* TiCoAl<sub>4</sub> in Amm2, neutral cobalt vacancy, relative to the pure elements, supercell of 36 atoms: r2SCAN+rVV10 defect formation enthalpy ΔH<sub>f</sub> 1.31 eV
* Pt<sub>7</sub>Cu<sub>5</sub> in Pmm2, neutral platinum vacancy (site 5 of 5), Cu-rich limit, 36-atom supercell: PET-OMat-S (machine-learned potential) defect formation enthalpy ΔH<sub>f</sub> 1.18 eV
* Ti4Co3Pd in R-3m, neutral Co-on-Pd antisite, 32-atom cell, from the pure elements: TM (remark: doubtful: it includes the strain energy of another functional's geometry) defect formation enthalpy ΔH<sub>f</sub> -0.14 eV
* Y<sub>4</sub>ScSe<sub>7</sub> in Cm, neutral antisite scandium on the yttrium sublattice (site 3 of 4), relative to the pure elements, supercell of 36 atoms: r²SCAN defect formation enthalpy ΔH<sub>f</sub> 0.99 eV
* Zr<sub>2</sub>Cr<sub>3</sub>Si in P6<sub>3</sub>/mmc, neutral zirconium vacancy, relative to the pure elements, supercell of 36 atoms: N12 (remark: doubtful: it includes the strain energy of another functional's geometry) defect formation enthalpy ΔH<sub>f</sub> 4.09 eV
* ZrMoSeTe<sub>3</sub> in P3m1, neutral tellurium vacancy (site 3 of 3), relative to the pure elements, supercell of 24 atoms: HSE (remark: doubtful: it includes the strain energy of another functional's geometry) defect formation enthalpy ΔH<sub>f</sub> 1.31 eV
* Mg<sub>7</sub>In in Fm-3m, neutral magnesium vacancy (next to 12 Mg), Mg-rich limit, 64-atom supercell: r²SCAN (remark: doubtful) defect formation enthalpy ΔH<sub>f</sub> 1.14 eV
* RuCo<sub>2</sub>NiAl<sub>4</sub> in P4/mmm, neutral ruthenium vacancy, relative to the pure elements, supercell of 32 atoms: OFR2 (remark: doubtful: it includes the strain energy of another functional's geometry) defect formation enthalpy ΔH<sub>f</sub> 1.92 eV
* Cs<sub>4</sub>HClBr<sub>2</sub> in P2/m, neutral antisite bromine on the chlorine sublattice, relative to the pure elements, supercell of 32 atoms: DFT-LDA (remark: doubtful: it includes the strain energy of another functional's geometry) defect formation enthalpy ΔH<sub>f</sub> 0.06 eV
* In<sub>3</sub>GaPSb<sub>3</sub> in R3m, neutral antimony vacancy (next to 1 Ga and 3 In), relative to the pure elements, supercell of 32 atoms: r²SCAN defect formation enthalpy ΔH<sub>f</sub> 2.19 eV
* SnPt<sub>3</sub>S<sub>4</sub>Se<sub>4</sub> in P3m1, neutral selenium vacancy (site 2 of 4), relative to the pure elements, supercell of 36 atoms: HSE06+D3(BJ) (remark: doubtful: it includes the strain energy of another functional's geometry) defect formation enthalpy ΔH<sub>f</sub> 2.47 eV
* Hf<sub>3</sub>S<sub>4</sub>Te<sub>2</sub> in P-3m1, neutral sulfur vacancy (site 2 of 2), relative to the pure elements, supercell of 36 atoms: DFT-LDA (remark: doubtful: it includes the strain energy of another functional's geometry) defect formation enthalpy ΔH<sub>f</sub> 4.52 eV